Simulation summary

(10-10)-oriented CoPd surface (R-3m), film 3.9 angstroms in thickness; MEAM (force field); γ_surf: 1.90 J/m²